First-principles data

compound, symmetry, method, result
Sr2AuGa3Sn4, P-4m2, r2SCAN, gold 5d occupation number per atom 9.7; band center ε_5d − EF of occupied Au states -4.90 eV; gallium 4s occupation number per atom 1.2; band center ε_4s − EF of occupied Ga states -6.60 eV; gallium 4p occupation number per atom 2.3; band center ε_4p − EF of occupied Ga states -3.71 eV
C8H12N2O8Zn, "P21/c, No. 14", r2SCAN+rVV10, nitrogen 2p occupation number per atom 3.2; band center ε_2p − E_VBM of occupied N states -5.22 eV; hydrogen 1s occupation number per atom 0.4; band center ε_1s − E_VBM of occupied H states -7.50 eV; zinc 3d occupation number per atom 10; band center ε_3d − E_VBM of occupied Zn states -4.95 eV
C9H18Cl2N6OS, "P-1, No. 2", r2SCAN+rVV10, nitrogen 2p occupation number per atom 3.7; band center ε_2p − E_VBM of occupied N states -5.53 eV; sulfur 3p occupation number per atom 3.8; band center ε_3p − E_VBM of occupied S states -2.98 eV; chlorine 3p occupation number per atom 5.7; band center ε_3p − E_VBM of occupied Cl states -1.02 eV
C12H12O3S, "P-1, No. 2", r2SCAN+rVV10, carbon 2p occupation number per atom 2.7; band center ε_2p − E_VBM of occupied C states -5.35 eV; hydrogen 1s occupation number per atom 0.6; band center ε_1s − E_VBM of occupied H states -5.99 eV; oxygen 2p occupation number per atom 4.5; band center ε_2p − E_VBM of occupied O states -5.39 eV